tetragonal Ta₃Ir₄Co (P4/mmm) / SOGGA / volume per atom 14.7 Å^3/atom
trigonal Nb₂WMoCo₈ (P3m1) / optB88-vdW / density of states N(E) averaged over approximately EF ± 0.4 eV 1.541 states/eV per atom
monoclinic W₂Re₂S₇Te (Pm) / rev-vdW-DF2 / density of states N(E) averaged over approximately EF ± 0.4 eV 0.466 states/eV per atom
Ca2In6Cd (P-3m1), on the lattice of Sr2In6Cd / DFT-HSE06 / density of states N(E) averaged over approximately EF ± 0.2 eV 0.355 states/eV per atom
VNi7 (I4/mmm) / SevenNet-l3i5 (machine-learned potential) / K0 206 GPa
hexagonal SrCuGa (P6₃/mmc) / DFT-PBEsol / K0 49 GPa
Ba2CoPtN (P4/mmm), at 6 GPa / DFT-HSE06 / density of states N(E) averaged over approximately EF ± 0.4 eV 0.094 states/eV per atom / largest local spin magnetic moment μ_spin 1.685 μB
orthorhombic Rh₅Cu₃ (Cmmm), lattice parameters set to Pt₅Cu₃ values / r²SCAN+rVV10 / density of states N(E) averaged over approximately EF ± 0.2 eV 1.431 states/eV per atom
tetragonal RuPt₆Ni (P4/mmm), lattice parameters set to RuIr₆Ni values / DFT-r2SCAN (remark: doubtful) / largest local spin magnetic moment μ_spin 1.067 μB
chalcopyrite MgGeP₂, +1% (001) biaxial strain / DFT-r2SCAN / volume per atom 22.1 Å^3/atom
Cu2ZnPbS2Se2 (Fmm2) / DFT-r2SCAN / E_f -0.45 eV per atom
tetragonal FePd₄Zn (P4/mmm), +1.2% [110]/[001] shear strain / PBEsol+DMFT (remark: not the ground state) / largest paramagnetic-state d-shell local moment at long times 2.864 μB / largest instantaneous d-shell magnetic moment 2.995 μB
hexagonal Hf₃In (P6₃/mmc) / MS1 / density of states N(E) averaged over approximately EF ± 0.2 eV 0.810 states/eV per atom
tetragonal BaScGeF (P4/nmm) / DFT-r2SCAN / E_f -2.07 eV per atom
orthorhombic CCl₃F (Pnma), at 6 GPa / HSE06+D3 / unit-cell edge length a 7.481 angstrom / unit-cell parameter b 8.304 angstrom / c-axis length 5.624 angstrom / calculated density 2.611 g/cm^3 / mean NN distance 1.579 angstrom / average distance from the Cl site to its first coordination shell 1.731 angstrom
tetragonal NpSn₃ (P4/mmm) / MS1 / density of states N(E) averaged over approximately EF ± 0.4 eV 1.722 states/eV per atom / largest local spin magnetic moment μ_spin 3.851 μB [lab value: NpSn3 (Pm-3m): ordered moment 0.28 μB (for Np)]
C2H2N2O (Pnma), at 3 GPa / GW (G0W0@HSE06) / calculated Eg^dir 7.372 eV
monoclinic Ag₂FeV₃O₁₀ (Pm) / PBE+U / magnetization M 0.31 μB per atom
cubic IrCu (Pm-3m) / revTPSS (remark: doubtful: it includes the strain energy of another functional's geometry) / E_f 0.31 eV per atom
orthorhombic Pb₂SiS₄ (Ama2) / TM (remark: doubtful: it includes the strain energy of another functional's geometry) / E_f -0.70 eV per atom
triclinic Au₂HPSe₄ (P1) / mBJ / calculated band gap Eg 1.76 eV
Ag2HfS2Se (C2/m) / DFT-r2SCAN (remark: doubtful) / effective mass of electrons 2.33 m_e
monoclinic Ru₃Al₅ (C2/m) / optPBE-vdW / E_f -0.54 eV per atom
tetragonal HgFeRh₄Al₂ (P4/mmm) / DFT (LDA) / density of states N(E) averaged over approximately EF ± 0.2 eV 0.320 states/eV per atom / spin polarization P close to the Fermi level -33.97 % / largest local spin magnetic moment μ_spin 3.115 μB
hexagonal NbS (P-6m2) / DFT-PBEsol / density of states N(E) averaged over approximately EF ± 0.2 eV 0.596 states/eV per atom / Fermi velocity averaged over the Fermi surface 5.853 10⁵ m/s
monoclinic K₂SnSeTe (P2₁/m) / DFT-HSE06 / minimum first-shell coordination distance d_min of Se 2.581 angstrom / longest center-to-vertex distance in the Se coordination polyhedron 2.581 angstrom
monoclinic Sr₂FeNbO₆ (C2/m), uniaxial strain ε = +2.4% along [010] / r²SCAN+rVV10 (remark: not the ground state) / volume per atom 12.6 Å^3/atom
C2H7N3O2 (P-1), +2.4% biaxial strain in the (010) plane / B3LYP / calculated Eg^dir 5.614 eV
trigonal InAlPAs (P3m1) / DFT-PBEsol / K0 69 GPa
Ge5S2SeTe2 (C2/m) / PET-OMat-S (machine-learned potential) (remark: without LO-TO splitting) / highest-frequency Γ mode without LO–TO splitting 176 cm-1
orthorhombic SrCaGeO₄ (Cmcm) / DFT-r2SCAN / volume per atom 12.4 Å^3/atom
HgAt2 (I-42d) / HISS / calculated Eg^dir 1.897 eV / hole effective mass (harmonic mean over directions) 0.461 m_e / arithmetic mean of the Voigt and Reuss shear moduli 4.20 GPa / Young's modulus (Voigt–Reuss–Hill average) 10.36 GPa / second-order elastic constant C11 9.26 GPa / second-order elastic constant C12 2.73 GPa